Computed values

interstitial F in an amorphous HfO<sub>2</sub>/amorphous SiO<sub>2</sub> stack between TiN(001) electrodes with 1.7 extra O per nm², 11.1 Å from the electrode's outer plane at interface 1 (with the amorphous HfO2) and 1.1 Å from the boundary between the oxides, in the amorphous HfO2, 8.6×10¹³ per cm²
functional: r²SCAN
remark: one site in one model; includes a wider rearrangement of the stack; only one void was searched; not checked against measurements
E<sub>form</sub> (E<sub>F</sub> = electrode Fermi level, μ referenced to molecular F<sub>2</sub>): -4.25 eV

La replacing Ti in the TiN(001)/m-HfO<sub>2</sub>(010)/TiN(001) stack with 7.5 additional O per square nanometre, outermost electrode layer at interface 1, site coordinated by 5 N + 1 O, 9.4×10¹³ cm⁻²
functional: LAK
remark: one site in one model; not checked against measurements
formation energy at the electrode Fermi level, referenced to dhcp La and hcp Ti: 0.71 eV